Within r2SCAN+rVV10, BaMg2P2 [#164] is found to have a density of 3.31 g/cm³, an energy above competing phases of -120 meV/atom and a cohesive energy of 3.72 eV/atom.

Sb2O(SO4)2 [#92] was studied in r2SCAN meta-GGA, where its density equals 3.90 g/cm³, its energy above competing phases equals -9 meV/atom and its cohesive energy equals 4.22 eV/atom.

Within r2SCAN meta-GGA, Lu(SeO3)Cl [#62] is found to have a density of 5.26 g/cm³, an energy above competing phases of -60 meV/atom and a cohesive energy of 4.97 eV/atom.

Within r2SCAN meta-GGA, ordered BeSn0.5Si0.5P2 [#82] is found to have a density of 3.29 g/cm³, an energy above competing phases of 18 meV/atom and a cohesive energy of 3.99 eV/atom.